Crystal, Theory, Length of the breaking Ru-O bond in the transition state [Å], TS imaginary mode frequency with a frozen slab (absolute value) [cm-1], net Bader charge on the adsorbate in the activated complex [e], Zero-point energy correction to the forward activation energy [eV]
reaction RuO(EtCp)* → Ru(EtCp)* + O* on Ru(0001), rev-vdW-DF2, 2.63, 90, -0.60, -0.01